Computed values

ωB97M-V without VV10//ωB97X-D3(BJ) gives gaseous Sn(OAc) (name: (acetato)tin) (remark: not checked against measurements) a static isotropic electronic polarizability α_iso of 11.7 Å3.
CCSD(T)//PBE0-D3(BJ) predicts that the gas-phase reaction SeCl(NCO) → SeCl + NCO (remark: not checked against measurements) has a BDE at 298 K of 238.1 kJ mol⁻¹.
transition-state theory on optB88-vdW//r2SCAN+rVV10 (no better than guessing on published processes) gives the initial uptake of MoOCl4 after the inhibitor butanal (100 Pa; a full layer wherever it stays) on bare W(110) versus amorphous SiO2 with 4.1 OH per nm² (precursor at 10 Pa) (remark: r2SCAN+rVV10 missed its lab check on sticking probabilities; first steps on ideal surfaces, not a film's selectivity; one patch of a glass that a learned potential made; the limits are for a further step that takes 1 s or no time; the slab has a lower form; this approach missed its lab check on selectivity; uptake on W(110) is rough) a lower limit of the common logarithm of the W(110)-to-SiO₂ uptake-rate ratio at 250 °C of -2.1, a lower limit of the common logarithm of the W(110)-to-SiO₂ uptake-rate ratio at 400 °C of -4.7, a lower limit of the common logarithm of the W(110)-to-SiO₂ uptake-rate ratio at 550 °C of -6.2, an upper limit of the common logarithm of the uptake rate on W(110) divided by that on SiO₂, 250 °C of 1.1, an upper limit of the common logarithm of the uptake rate on W(110) divided by that on SiO₂, 400 °C of 1.9 and an upper limit of the common logarithm of the uptake rate on W(110) divided by that on SiO₂, 550 °C of 2.3.
RPBE gives an isolated Cu adatom at an Mg-alloyed A-type step edge on Cu(111) (Mg in alternate edge sites) (remark: the same calculation in r2SCAN+rVV10 missed its lab check on metal adatoms; the adatom is metastable, as it's lower once it enters or rearranges the surface; the added element's arrangement is assumed) an E_ad at the lower side of the step edge (isolated-atom reference, negative = stable) of -2.804 eV.
rev-vdW-DF2 predicts that the reaction SiI3CH2CHCH2* → SiI2CH2CHCH2* + I* on Si-terminated NiSi2(111) (remark: not checked against measurements) has a ΔE of reaction with adsorbates at infinite separation of -1.18 eV.
harmonic transition-state theory on rev-vdW-DF2 predicts that Ta(CH₃)Cl₂(ads) → TaCl₂(ads) + CH₃(ads) on TaSi₂(10-12) with Si termination (remark: this method missed its lab check on barriers) has a lg(k_rev/s⁻¹) at 300 °C, site-normalised, unit coverages of 4.4.
optB88-vdW//r2SCAN+rVV10 predicts that the reaction O-H* + Ru(EtCp)2 → O-Ru(EtCp)* + EtCpH (Ru(EtCp)2 = bis(ethylcyclopentadienyl)ruthenium) at a full inhibitor layer of butyltrihydroxysilane (bound by Si(nBu)(OH)3 + H* → SiC4H11O2* + H2O; 2.8 per nm²), less one molecule per cell, on amorphous SiO2 with 4.1 OH per nm² (1.45 nm² cell) (remark: not checked against measurements; one patch of a glass that a learned potential made; the slab has a lower form) has a reaction energy from the separated reactants to the adsorbed products of -0.22 eV.
PBEsol on rescaled r2SCAN geometries gives a free-standing 1 nm diameter [110] nanowire of Al (space group Fm-3m) (14 atoms per repeat) an electronic density of states at the Fermi energy, N(E_F) of 0.660 states/(eV atom).
one-shot HSE06 on r2SCAN+rVV10 orbitals and geometries gives a free-standing (111) film of 5 cation layers cut from polar orthorhombic (Pca21) Hf0.5Zr0.5O2 (polar axis c, Hf and Zr in alternate planes, with 4 HF taken up on each face per 45 Å² cell) (remark: not checked against measurements; some molecules are loosely bound and turn easily; sensitive to the arrangement of H; the k-mesh can miss a band edge) an ionization potential E_vac − E_VBM at the positively polarized surface of 5.93 eV, an ionization energy of the negative polar surface of 9.17 eV, a χ (P⁺ surface) of 1.30 eV, an electron affinity χ of the negatively poled surface of 4.53 eV and a computed bandgap (counting any surface states) of 4.64 eV.
binary-encounter-Bethe (BEB) theory on Hartree-Fock orbitals with an ωB97M-V threshold gives gaseous B(SiH3)3 (name: tris(silyl)borane) (remark: not checked against measurements) a total electron ionization cross section at 70 eV of 15.3 Å², a total electron ionization cross section at 100 eV of 14.1 Å², a total electron ionization cross section at 200 eV of 10.4 Å², a total electron ionization cross section at 500 eV of 5.74 Å² and a total electron ionization cross section at 1000 eV of 3.39 Å².
transition-state theory on optB88-vdW//r2SCAN+rVV10 predicts that MoCl5 adsorbed on a full inhibitor layer of phenol (bound by phenol → C6H5O* + ½ H2; 2.6 per nm²) on bare Mo(110) (1.54 nm² cell) (remark: not checked against measurements; each molecule is taken to wait as the bound ion; the adsorbed precursor is ionized, so this holds only at about one per cell; with estimated vibrations) has an activation energy for molecular desorption from the Arrhenius equation at 400 °C of 1.28 eV, a log10(k_des/s⁻¹) for molecular desorption at 250 °C of 4.5, a log10(k_des/s⁻¹) for molecular desorption at 400 °C of 7.2 and a log10(k_des/s⁻¹) for molecular desorption at 550 °C of 9.0.
r2SCAN ΔSCF predicts that a Zn atom (neighbours O at 1.93, 2.01, 2.09, 2.15 and 2.21 Å; nearest metal In at 3.07 Å) in amorphous In-Ga-Zn oxide (In:Ga:Zn = 3:2:1) (defect-free, quenched sample 1) (remark: not checked against measurements; a learned potential made the glass) has a Zn 2p core-level binding energy shift relative to the Zn average in the defect-free film of -0.10 eV.